DFT results

sodium hexahydroxyplatinate (P$\bar{3}$) | r2SCAN+rVV10 | magnetic moment per atom: 0.00 μB/atom
F$_{8}$Na$_{6}$Pd(211) slab (Fm$\bar{3}$m) | r²SCAN | surface energy σ: 0.64 J/m2